First-principles data

Crystal & Case & Theory & Remark & Result \\
\hline
Zn guest atoms at the symmetric (11-24)[1-100] tilt boundary of hcp Ru & substitutional at Ru site, 3.1 solute atoms/nm² & r2SCAN + Landauer transport & this method missed its lab check on pure metals' clean boundaries; may not be converged & Δγ$_{GB}$ (specific resistance change from the clean GB) -0.060 fΩ m²; ASR (area-specific resistance) 0.683 fΩ m²; R̄ 54.6 %; Landauer conductance per unit cross-sectional area 0.7995 ×10¹⁵ S/m² \\
amorphous oxide with a metal composition of In:Ga:Zn = 2:3:1 & O atom (bonded to 1 In and 2 Ga; 3.21 Å from the defect) at an O vacancy with one H 3.0 Å away (charge -1; as H on metal; the missing O was bonded to 2 Ga and 1 Zn; the metals nearest to the vacant site are Zn at 1.8 Å, In at 2.0 Å, In at 2.5 Å, Ga at 3.3 Å and Ga at 3.5 Å) & HSE06 on r2SCAN geometries & such values missed their lab check; a learned potential made the glass; metals trap two of the electrons, and in HSE06 such forms are almost never as stable as charge +1; includes a lasting rearrangement of the glass & C_Q (e²qQ/h) of ¹⁷O 4.50 MHz \\